{"compound": "Mg and Hf co-doped wurtzite Al₀.₆₇Sc₀.₃₃N (2.08% and 2.08% of cation sites, respectively)", "system": "zero pressure, single Al₃₀Sc₁₆HfMgN₄₈ SQS realization, uniform (no nucleation or domain walls) switching through the layered hexagonal structure", "method": "r2SCAN+rVV10", "mean anion shift relative to the cation sublattice [Å]": 1.025, "path-averaged effective charge of an anion [e]": -3.03}